DFT results

- Hf6InN in R-3, #148, neutral He interstitial (He(i)), 32-atom cell: OFR2 density of states within about 0.4 eV of the Fermi energy 0.741 states/eV per atom
- CsRbMnI6 in F-43m, #216: AM05+U calculated band gap 0.00 eV
- MnFe2Ni3(100) slab in P4/nmm, #129, 5.2 Å film: DFT-HSE06 calculated band gap 0.00 eV
- Hf2FeIn in P4/mmm, #123: DFT-HSE06 density of states within about 0.4 eV of the Fermi energy 0.485 states/eV per atom
- La4BiAsSe2 in P2/m, #10, neutral native La interstitial (La(i)), 32-atom cell, from the pure elements: DFT-r2SCAN defect formation energy 3.52 eV
- NiCu4, (110) film, about 8 Å thick ({210} on the underlying cubic axes), with Co for the outermost Cu: DFT-HSE06 (remark: doubtful) E_vac − EF 3.84 eV
- HfTi4MoN6(100) slab in C2/m, #12, 9.1 Å film: DFT-PBEsol density of states within about 0.2 eV of the Fermi energy 0.357 states/eV per atom
- ordered Sr0.5Ca0.5F in R-3m, #166: PET-MAD-S 1.6 (machine-learned potential) ΔHf -3.12 eV/atom
- V2MoIr in Fm-3m, #225, Pt replacing Ir (Pt(Ir)), 1 in 8: optB88-vdW (remark: doubtful: it includes the strain energy of another functional's geometry) ΔE_sub 0.39 eV
- Sr2IrAuC in P4/mmm, #123, P replacing C (P(C)), 1 in 6: HSE03 density of states within about 0.4 eV of the Fermi energy 0.312 states/eV per atom
- Ti5Pt4Pd in P4/mmm, #123: DFT-r2SCAN cell volume per atom 15.3 Å^3/atom
- AgCuIn2Bi2(110) slab in F222, #22, 4.8 Å film: DFT-r2SCAN density of states within about 0.2 eV of the Fermi energy 0.229 states/eV per atom
- Cs2MnBr6(111) slab in Fm-3m, #225, 12.2 Å film: HISS VBM depth below vacuum 7.23 eV
- TaWS3Se in Cm, #8, sheet, 2 layers: HSE06+D3(BJ) (remark: doubtful) E_vac − EF 6.08 eV
- VNi2Al in P4/mmm, #123, Pd replacing Ni (Pd(Ni)), 1 in 16: mTASK density of states within about 0.4 eV of the Fermi energy 0.788 states/eV per atom
- Mg7In2Ga2 in C2/m, #12: DFT-PBEsol a 7.092 Å, lattice parameter b 8.498 Å, c lattice constant 8.165 Å, calculated density 3.769 g/cm³, mean nearest-neighbor separation 2.848 Å, angle β between the conventional lattice vectors a and c 105.1 °
- Ca2Pd4AlGe3 in P-4m2, #115, Pb replacing Al (Pb(Al)), 1 in 4: DFT-PBEsol density of states within about 0.4 eV of the Fermi energy 0.511 states/eV per atom
- rutile germanium dioxide in P42/mnm, #136, Ir replacing Ge (Ir(Ge)), 1 in 8: optB88-vdW total spin magnetic moment of the cell 1.031 μB, maximum site-projected spin moment 0.588 μB
- Ni4AuIn in F-43m, #216, neutral Ni-on-In antisite defect (Ni(In)), 24-atom cell: DFT-HSE06 (remark: not the ground state; doubtful) density of states within about 0.4 eV of the Fermi energy 0.649 states/eV per atom
- Si3CN4 in Pm, #6: DFT-PBEsol harmonic average of the effective mass of holes over crystal directions 0.583 m_e, ΔH_mix relative to CN (Pnnm) and SiN (Pnnm) 180.4 meV atom⁻¹
- ordered CaGa1.5Al0.5 in Cm, #8: DFT-HSE06 (remark: doubtful: it includes the strain energy of another functional's geometry) ΔHf -0.48 eV/atom
- Ba2Y2O5 in C2/m, #12: HLE17 calculated band gap 3.96 eV
- ramsdellite titanium dioxide in Pnma, #62, Lu replacing Ti (Lu(Ti)), 1 in 8: PET-OMat-S (machine-learned potential) ΔE_sub 0.63 eV
- WMo2Al in P42/mmc, #131, Ta replacing W (Ta(W)), 1 in 8: DFT-HSE06 density of states within about 0.4 eV of the Fermi energy 0.330 states/eV per atom
- SrScCuTe3(110) slab in Cmcm, #63, 4.0 Å film: WC electron affinity χ 3.71 eV
- NbMoN in P3m1, #156, Pb replacing Nb (Pb(Nb)), 1 in 9: SevenNet-l3i5 (machine-learned potential) ΔE_sub 1.94 eV
- SrSnS2 in P21/m, #11: vdW-DF2 harmonic average of the effective mass of holes over crystal directions 0.221 m_e
- La2PdZn in P21/m, neutral Pd vacancy, 32-atom cell: DFT-r2SCAN density of states within about 0.4 eV of the Fermi energy 0.961 states/eV per atom
- Ga4PAs2Bi in P-4m2, #115: DFT-r2SCAN cell volume per atom 24.1 Å^3/atom
- Ti4ZnGeC2 in P-6m2, #187: DFT-PBEsol bulk elastic modulus 149 GPa
- TiRuRhIn in F-43m, neutral Ti-on-In antisite, 32-atom cell, from the pure elements: DFT-HSE06 (remark: doubtful: it includes the strain energy of another functional's geometry) defect formation energy -0.69 eV
- NiPS(100) slab in Pca21, #29, 10.9 Å film: DFT-HSE06 (remark: doubtful: it includes the strain energy of another functional's geometry) E_surf 0.26 J/m²